{"formula": "interface between crystalline Pt and amorphous HfSiO4, with 4.5 interfacial O atoms per nm²", "xc": "r2SCAN", "remark": "a learned potential made the glass; this method failed its lab check", "effective work function [eV]": 6.380}
{"formula": "substitutional W on the Ni site at the NiGe(101)/Ge(111) interface", "case": "1.79·10¹⁴ at./cm²", "xc": "HSE06", "remark": "an idealized interface; the same calculation in r2SCAN failed its lab check", "segregation energy (from the interior of NiGe) [eV]": -0.56}
{"formula": "In0.0625Al0.3125Ga0.625Sb/AlxGa1−xSb (x = 0.8125), (001) orientation, at the in-plane lattice constant of GaSb", "xc": "HSE06 + spin-orbit coupling", "electron barrier from the first layer into the second [eV]": 0.180, "hole barrier from the first layer into the second [eV]": 0.246, "computed first layer's gap [eV]": 0.945, "computed second layer's gap [eV]": 1.371}
{"formula": "LaAlO3(10−10) with a Rh(111) overlayer", "xc": "r2SCAN+rVV10 with HSE06 band edges", "electron barrier [eV]": 2.44}
{"formula": "F-43m BAs(110)/Fd-3m Si(111)", "xc": "r2SCAN+rVV10 with HSE06 band edges", "valence offset (film less substrate) [eV]": -0.15, "conduction offset (film less substrate) [eV]": 0.49}
{"formula": "Re/Ga2AsSb(001) Schottky junction", "xc": "r2SCAN", "interface energy [J/m²]": 1.40}
{"formula": "F-43m BN(100)/Pm-3m BaZrO3(100)", "xc": "r2SCAN+rVV10 with HSE06 band edges", "valence offset (film less substrate) [eV]": 1.57, "conduction offset (film less substrate) [eV]": 2.68}
{"formula": "Fd-3m NdPt2(111)/P42/mnm ZnSb2O6(101)", "xc": "r2SCAN+rVV10 with HSE06 band edges", "remark": "this method failed a lab check: a barrier's change between two metals on one substrate; 4f levels left out", "electron barrier [eV]": -0.35, "hole barrier [eV]": 3.16}
{"formula": "GaAs0.25Sb0.75/In0.5625Al0.125Ga0.3125As on InP(001)", "xc": "HSE06 + spin-orbit coupling", "electron barrier from the first layer into the second [eV]": -0.532, "hole barrier from the first layer into the second [eV]": 0.669, "computed first layer's gap [eV]": 0.634, "computed second layer's gap [eV]": 0.771}
{"formula": "P-421m AgYTe2(100)/P2/c ZnWO4(010)", "xc": "r2SCAN+rVV10 with HSE06 band edges", "valence offset (film less substrate) [eV]": 3.55, "conduction offset (film less substrate) [eV]": 0.64}
{"formula": "P6222 NbSi2(10-10)/F-43m CdTe(110)", "xc": "r2SCAN+rVV10", "shortest distance across [Å]": 2.69, "interface dipole [eV]": -0.90}
{"formula": "CoGa3/BP(110) Schottky junction", "xc": "r2SCAN with HSE06 band edges", "remark": "this method failed its lab check", "electron barrier [eV]": 1.52, "hole barrier [eV]": 0.43}
{"formula": "Pnma YF3(101)/Fm-3m NiSi2(111)", "xc": "r2SCAN+rVV10", "remark": "this method missed its lab check", "static permittivity of the film along the normal": 12.1}
{"formula": "Fm-3m TbTe(100)/P21212 Pd7Se4(010)", "xc": "r2SCAN+rVV10", "shortest distance across [Å]": 2.63}
{"formula": "Pnnm NiSb2(101) on R3m RbIO3(11-20)", "xc": "r2SCAN+rVV10", "remark": "this method failed a lab check: work of separation", "work of separation [J/m²]": 0.33}
{"formula": "C2/c Nb2O5(111)/I41/a CaZnF4(112)", "xc": "r2SCAN+rVV10 with HSE06 band edges", "valence offset (film less substrate) [eV]": 2.17, "conduction offset (film less substrate) [eV]": -1.55}
{"formula": "I4/mmm NbGa3(001)/I4/mmm Ba2ZrO4(001)", "xc": "r2SCAN+rVV10", "remark": "this method failed a lab check: work of separation", "work of separation [J/m²]": 0.91}
{"formula": "P63/mmc Ti2AlN(0001)/I-42d ZnSnSb2(110)", "xc": "r2SCAN+rVV10 with HSE06 band edges", "remark": "this method failed a lab check: a barrier's change between two metals on one substrate", "electron barrier [eV]": 0.19, "hole barrier [eV]": 0.18}
{"formula": "I4/mcm Ir3Si(101)/P63mc CdBr2(0001) [4H polytype]", "xc": "r2SCAN+rVV10 with HSE06 band edges", "remark": "this method failed a lab check: a barrier's change between two metals on one substrate", "electron barrier [eV]": 0.42, "hole barrier [eV]": 3.47}
{"formula": "interface between Sr3Sb and amorphous HfO2", "xc": "r2SCAN", "remark": "a learned potential made the glass", "work function of the parted electrode [eV]": 2.695}
{"formula": "Pm-3m ScPd3(110)/Fddd Sc2Se3(001)", "xc": "r2SCAN+rVV10", "shortest distance across [Å]": 2.66, "interface dipole [eV]": 0.05}
{"formula": "P4/mmm MnPt(101)/Pm-3m PrCd(111)", "xc": "r2SCAN+rVV10", "work of separation [J/m²]": 2.72, "shortest distance across [Å]": 2.78, "contact potential [eV]": 1.35}
{"formula": "Pm-3m HoMg(110)/P6/mmm ScB2(10-11)", "xc": "r2SCAN+rVV10", "work of separation [J/m²]": 2.50, "shortest distance across [Å]": 2.40, "contact potential [eV]": -0.16}
{"formula": "F-43m BN(100)/I4/mmm SnF4(001)", "xc": "r2SCAN+rVV10", "work of separation [J/m²]": 1.36, "shortest distance across [Å]": 1.31, "interface dipole [eV]": -3.49}
{"formula": "InP/In0.4375Al0.5625As0.625P0.375 on InP(110)", "xc": "HSE06 + spin-orbit coupling", "electron barrier from the first layer into the second [eV]": 0.353, "hole barrier from the first layer into the second [eV]": -0.087, "computed first layer's gap [eV]": 1.384, "computed second layer's gap [eV]": 1.650}
{"formula": "amorphous Ge0.7Ta0.3O2.15/Ge heterojunction", "xc": "dielectric-dependent PBE0", "remark": "a learned potential made the glass; this method failed its lab check", "computed insulator gap [eV]": 6.829}
{"formula": "In in place of Si at the interface of C54-TiSi2(010) on Si(001)", "case": "1.35×10¹⁴ per cm²", "xc": "r2SCAN", "remark": "the contact is strongly strained; an idealized interface; this method failed its lab check", "energy relative to the main interface site (in place of Si, in the interior of Si) [eV]": 1.61, "energy relative to the main interface site (in place of Si, in the seventh atomic layer of Si) [eV]": 1.40, "energy relative to the main interface site (in place of Si, in the third atomic layer of Si) [eV]": 0.64, "energy relative to the main interface site (in place of Si, in the second atomic layer of Si) [eV]": 0.16, "energy relative to the main interface site (in place of Si, in the first atomic layer of Si) [eV]": 0.00, "energy relative to the main interface site (in place of Si, in the interior of C54-TiSi2) [eV]": 1.45}
{"formula": "TiC(001) with a Ce(001) overlayer", "xc": "r2SCAN+rVV10", "work of separation [J/m²]": 2.45, "work of adhesion (at most twice the metal's surface energy) [J/m²]": 2.45, "contact angle [degrees]": 48, "spacing [Å]": 2.23}
{"formula": "amorphous SiO2/largely crystalline HfO2 with an oxide layer whose cations are 50% Ga and 50% Sn", "xc": "r2SCAN", "remark": "a learned potential made the glass", "threshold shift [V]": 0.035, "added thickness [Å]": 2.432, "energy per cation from its crystalline oxide [eV]": 0.567}
{"formula": "Li2O(111) with a CuPd(110) overlayer", "xc": "r2SCAN+rVV10", "remark": "this method failed a lab check: a work of adhesion's change between two substrates", "work of separation [J/m²]": 0.83, "work of adhesion (at most twice the metal's surface energy) [J/m²]": 0.83, "contact angle [degrees]": 125}
{"formula": "Im-3m Cr(110)/F-43m NbFeSb(110)", "xc": "r2SCAN+rVV10 with HSE06 band edges", "remark": "this method failed a lab check: a barrier's change between two metals on one substrate", "electron barrier [eV]": 0.41, "hole barrier [eV]": 0.84}
{"formula": "P63/mmc Ru(0001)/P-4m2 InGaP2(100) [zincblende (110)]", "xc": "r2SCAN+rVV10", "shortest distance across [Å]": 2.27, "interface dipole [eV]": 0.70}